monoclinic Ni3CoGe2Si2 (Pm, #6), (001) in-plane biaxial strain of -1.2%
functional: DFT (PBEsol)
energy relative to the unstrained cell: 3.306 meV/atom
mean in-plane stress, positive in tension: -3.576 GPa

orthorhombic SnHfPb2O6 (Pmm2, #25), (001) in-plane biaxial strain of +2.4%
functional: DFT (PBEsol)
energy relative to the unstrained cell: 13.08 meV/atom
mean in-plane stress, positive in tension: 6.369 GPa

TiZr2Ta5Si4 (Cmm2), -3% uniaxial strain along [010], other dimensions held
functional: PET-MAD-S 1.6 (machine-learned potential)
energy relative to the unstrained cell: 14.87 meV/atom
uniaxial stress, positive in tension: -9.631 GPa

H2CdO2, two-dimensional crystal, strained +1% along both in-plane axes
functional: DFT (r2SCAN)
energy relative to the unstrained cell: 0.630 meV/atom
mean in-plane stress, positive in tension: 0.696 N/m

MoTe2, two-dimensional crystal, strained -1.2% along both in-plane axes
functional: DFT (PBE)
energy relative to the unstrained cell: 3.752 meV/atom
mean in-plane stress, positive in tension: -1.289 N/m

tetragonal MnO2 (P4_2nm, #102), -3% (001) biaxial strain, out-of-plane dimension fixed
functional: SevenNet-l3i5 (machine-learned potential)
energy relative to the unstrained cell: 23.80 meV/atom
mean in-plane stress, positive in tension: -14.87 GPa

CuInGeSe4 (I-4), +2% biaxial strain in the (001) plane, other dimensions held
functional: DFT (PBEsol)
energy relative to the unstrained cell: 4.081 meV/atom

YReRu2Si2 (Cmmm), +2% uniaxial strain along [100], other dimensions held
functional: DFT (PBE)
energy relative to the unstrained cell: 5.738 meV/atom
uniaxial stress, positive in tension: 5.722 GPa

trigonal ordered MoSSe0.5Te0.5 (P3m1, #156), (0001) in-plane biaxial strain of +3%
functional: PET-MAD-S 1.6+D3(BJ) (machine-learned potential)
energy relative to the unstrained cell: 21.42 meV/atom
mean in-plane stress, positive in tension: 5.585 GPa

rhombohedral ordered Sc0.6Al0.4N (R-3m, #166), uniaxial strain ε = -1.5% along [0001]
functional: DFT (PBEsol)
energy relative to the unstrained cell: 3.455 meV/atom
uniaxial stress, positive in tension: -7.122 GPa

Pt10Zn3Sn3 (Amm2), +2.4% biaxial strain in the (100) plane, other dimensions held
functional: SevenNet-0 (machine-learned potential)
energy relative to the unstrained cell: 17.13 meV/atom
mean in-plane stress, positive in tension: 6.295 GPa

LiNbO3-type MgSiO3, (0001) in-plane biaxial strain of +1.2%
functional: MACE-MPA-0 (machine-learned potential)
energy relative to the unstrained cell: 4.144 meV/atom
mean in-plane stress, positive in tension: 6.288 GPa